DFT results

BaAgCrSe3 in P21/m, #11
functional: r2SCAN
ΔE to next VB (same spin): 0.05 eV

LiGdW2O8 in P2/c
functional: r2SCAN
ΔE to next VB (same spin): 0.02 eV

PbGa2NpCl8 in P2/m
functional: r2SCAN+rVV10
ΔE to next VB (same spin): 0.01 eV

Zn2MnTa2O8 in C2/c, #15
functional: r2SCAN+U
ΔE to next VB (same spin): 0.15 eV

CsTl2TiBr6 in C2/m
functional: r2SCAN+U+rVV10
ΔE to next VB (same spin): 0.98 eV

YCu4Co3O12 in Im-3
functional: r2SCAN+U
ΔE to next VB (same spin): 0.00 eV

TbCrO4 in I41/a
functional: r2SCAN+U
ΔE to next VB (same spin): 1.50 eV

Sr2VMoO6 in Fmm2, #42
functional: r2SCAN+U
ΔE to next VB (same spin): 0.00 eV

SrLa2Fe2O7 in I4/mmm
functional: r2SCAN+U
ΔE to next VB (same spin): 0.00 eV

BaSrCrAmO6 in C2/c, #15
functional: r2SCAN+U
ΔE to next VB (same spin): 0.00 eV

K2CrP2S7 in C2/m, #12
functional: r2SCAN+rVV10
ΔE to next VB (same spin): 0.01 eV

FeV3O8 in Cm
functional: r2SCAN+U
ΔE to next VB (same spin): 0.39 eV

Mg2V(PO4)(P2O7) in P21/c, #14
functional: r2SCAN+U
ΔE to next VB (same spin): 0.00 eV
energy offset to the valence-band maximum of the other spin channel: 1.33 eV

AlB12H12 in P-1
functional: r2SCAN+rVV10
ΔE to next VB (same spin): 0.00 eV

Li4CeSm3S8 in R-3m, #166
functional: r2SCAN
ΔE to next VB (same spin): 1.81 eV
energy offset to the valence-band maximum of the other spin channel: 1.80 eV

Li2TcF6 in P42/mnm, #136
functional: r2SCAN
ΔE to next VB (same spin): 0.07 eV

Fe5O7F3 in Pmn21, #31
functional: r2SCAN+U
ΔE to next VB (same spin): 0.06 eV

Na2NiOsO6 in P21/c
functional: r2SCAN+U
ΔE to next VB (same spin): 0.00 eV

CaCuF5 in C2/c
functional: r2SCAN
ΔE to next VB (same spin): 0.04 eV

AgCuVO4 in I-4, #82
functional: r2SCAN
ΔE to next VB (same spin): 0.11 eV

NiAlIO6 in P42nm, #102
functional: r2SCAN
ΔE to next VB (same spin): 0.00 eV

C14H28MnN6O4S2 in P-1, #2
functional: r2SCAN+rVV10
ΔE to next VB (same spin): 0.18 eV
energy offset to the valence-band maximum of the other spin channel: 1.12 eV

Sr2LaWO6 in C2/m, #12
functional: r2SCAN+U
ΔE to next VB (same spin): 2.30 eV

RbK2NpF6 in P21/c, #14
functional: r2SCAN
ΔE to next VB (same spin): 0.00 eV